DFT results

| Formula | Case | Functional | Remark | Result |
|---|---|---|---|---|
| freestanding Ga2O3 membrane with (010) faces and 10 cation layers, taken from the β polymorph (C2/m) | indexed on a 12.2 × 3.0 × 5.8 Å cell, with 2 × (O replaced by 2 F) on each face per 69 Å² cell | r2SCAN+rVV10 | not checked against measurements | interlayer spacing between cation layers 1 and 2 (numbered from the surface with the higher vacuum level) 1.376 Å; interlayer spacing between cation layers 2 and 3 (numbered from the surface with the higher vacuum level) 1.590 Å; interlayer spacing between cation layers 3 and 4 (numbered from the surface with the higher vacuum level) 1.498 Å; interlayer spacing between cation layers 4 and 5 (numbered from the surface with the higher vacuum level) 1.538 Å; interlayer spacing between cation layers 5 and 6 (numbered from the surface with the higher vacuum level) 1.507 Å; interlayer spacing between cation layers 6 and 7 (numbered from the surface with the higher vacuum level) 1.536 Å |
| freestanding Hf0.5Zr0.5O2 membrane with (111) faces and 5 cation layers, derived from the polar oIII polymorph (Pca2_1) | polar axis c, Hf and Zr in alternate planes, with 4 HF taken up on each face per 45 Å² cell | r2SCAN+rVV10 | not checked against measurements | vertical distance from cation layer 1 to cation layer 2, counted from the surface with positive bound charge 2.963 Å; vertical distance from cation layer 2 to cation layer 3, counted from the surface with positive bound charge 2.969 Å; vertical distance from cation layer 3 to cation layer 4, counted from the surface with positive bound charge 2.967 Å; vertical distance from cation layer 4 to cation layer 5, counted from the surface with positive bound charge 2.954 Å |
| freestanding ZrO2 membrane with (101) faces and 8 cation layers, derived from the polar oIII polymorph (Pca2_1) | polar axis c, at +1.5% biaxial strain, bare | r2SCAN+rVV10 | not checked against measurements; it may have no barrier to the lower form; only metastable | vertical distance from cation layer 1 to cation layer 2, counted from the surface with positive bound charge 1.312 Å; vertical distance from cation layer 2 to cation layer 3, counted from the surface with positive bound charge 2.175 Å; vertical distance from cation layer 3 to cation layer 4, counted from the surface with positive bound charge 1.591 Å; vertical distance from cation layer 4 to cation layer 5, counted from the surface with positive bound charge 1.873 Å; vertical distance from cation layer 5 to cation layer 6, counted from the surface with positive bound charge 1.780 Å; vertical distance from cation layer 6 to cation layer 7, counted from the surface with positive bound charge 2.018 Å |
| vacuum-separated HfO2 (111) slab containing 3 cation layers and constructed from the monoclinic structure (space group P21/c) | with 4 × (O replaced by 2 F) on each face per 49 Å² cell | r2SCAN+rVV10 | not checked against measurements | separation of cation layers 1 and 2 (layer 1 outermost, mean of the two faces) 2.820 Å |
| a free-standing (110) film of 9 cation layers cut from cubic (fluorite, Fm-3m) CeO2 | bare | r2SCAN+rVV10 | not checked against measurements | separation of cation layers 1 and 2 (layer 1 outermost, mean of the two faces) 1.663 Å; separation of cation layers 2 and 3 (layer 1 outermost, mean of the two faces) 2.044 Å; separation of cation layers 3 and 4 (layer 1 outermost, mean of the two faces) 1.872 Å; separation of cation layers 4 and 5 (layer 1 outermost, mean of the two faces) 1.932 Å |
| a free-standing (11-20) film of 10 cation layers cut from wurtzite (P63mc) AlN | in-plane lattice relaxed, with areas as cut, bare | r2SCAN+rVV10 | not checked against measurements | separation of cation layers 1 and 2 (layer 1 outermost, mean of the two faces) 1.312 Å; separation of cation layers 2 and 3 (layer 1 outermost, mean of the two faces) 1.610 Å; separation of cation layers 3 and 4 (layer 1 outermost, mean of the two faces) 1.533 Å; separation of cation layers 4 and 5 (layer 1 outermost, mean of the two faces) 1.554 Å; separation of cation layers 5 and 6 (layer 1 outermost, mean of the two faces) 1.545 Å |